Calculated properties

[optB88-vdW] orthorhombic Nb1 Sb1 Zr1 (1 0 0) (Pnma), 7.3-Å-thick slab: work function = 3.15 eV
[r2SCAN+D3(BJ)] ScTeI (P3m1), sheet, 4 layers (remark: doubtful): work function = 3.62 eV
[HSE06] monoclinic Au5 Co1 In4 (0 1 0) (Cm), 6.6-Å-thick slab (remark: doubtful): work function = 4.32 eV
[r2SCAN] Ga3 Sr2 Zn6, (10-10) slab, thickness: approx. 13 Å, indexing: ordered cell: work function = 3.27 eV
[mBEEF] tetragonal Ir2 Pd1 Si2 (1 0 0) (P4/mbm), 17.5-Å-thick slab: work function = 5.21 eV
[LDA] hexagonal Al3 Cu2 Ni1 Y3 (10-10) (P-62m), 12.0-Å-thick slab: work function = 2.64 eV
[r2SCAN] orthorhombic Mn1 Rh3 Sc2 (1 0 0) (Cmmm), 8.7-Å-thick slab: work function = 4.11 eV
[r2SCAN] rhombohedral Ag1 Au2 Mg4 Rh1 (11-20) (R-3m), 4.5-Å-thick slab: work function = 3.74 eV
[r2SCAN] Ag1 Ru5 Y6, (001) slab, thickness ≈ 7 Å, indexed as {110} in the underlying cubic cell, Rh substituted for the outermost Ru: work function = 3.51 eV
[r2SCAN] orthorhombic Ag2 Ga1 Sn1 Sr1 (0 1 0) (Imm2), 4.5-Å-thick slab: work function = 3.57 eV
[HSE06] Ta2W3Mo4 (P-3m1), (11-20) surface, 6.7 Å film: work function = 4.78 eV
[HISS] monoclinic Nb1 Ni1 P1 Zr1 (0 1 0) (P2_1/m), 3.6-Å-thick slab (remark: doubtful): work function = 3.31 eV